At the DFT-LDA level, In₂Ga₂AsSb₃ in Amm2, no. 38 shows a bulk modulus B_0 of 53 GPa. At the GGA-PBEsol level, the (110) surface of ZrRuFeSn in F4̄3m, no. 216 (slab thickness = 11.1 Å) shows a net magnetic moment μ of 0.15 μ_B/atom. According to GGA-PBEsol, the (112̄0) surface of CsLiHgF₆ in P312, no. 149 (slab thickness = 5.5 Å) has a mean nearest-neighbour distance of 2.008 Å, a slab thickness d between the centres of the outermost atoms of 5.368 Å and a shortest interatomic distance of 1.770 Å. According to HSEsol, the (100) surface of MoIr₂ in Pnma, no. 62 (slab thickness = 4.8 Å) has an electron work function of 5.10 eV.